formula	system	theory	remark	ε(+3/+2) − E_VBM (monoclinic HfO₂) [eV]	ε(0/-2) − E_VBM (monoclinic HfO₂) [eV]
O vacancy with added NH near the interface of monoclinic HfO₂(001) on amorphous SiO₂	0.7 Å into the monoclinic HfO2 from interface 1	HISS	one site in one model; the passivant doesn't stay bonded at the defect; the same calculation in HSE06 missed its lab check	2.17	5.56